DFT results

With BLYP, we obtain for Mg2Pt2Si3 (C2/m, No. 12) (remark: doubtful: it includes the strain energy of another functional's geometry) an E_f of -0.4 eV per atom.
With PET-MAD-S 1.6 (machine-learned potential), we obtain for PdSi2 (C2/m, No. 12) an E_f of -0.1 eV per atom.
With PBEsol, we obtain for Ta2Ga3 (P-1) (remark: doubtful: it relaxed to a cell whose proportions differ from the given one's by over 8%) an E_f of -0.2 eV per atom.
With PET-OMat-S (machine-learned potential), we obtain for Co2Pt7 (Fmmm, No. 69) an E_f of -0.1 eV per atom.